Computed values

Compound  Symmetry  Theory  Valence spin splitting [meV]  Conduction spin splitting [meV]
Mg5TiO4(BO3)2  No. 26  r2SCAN + SOC  0.00  1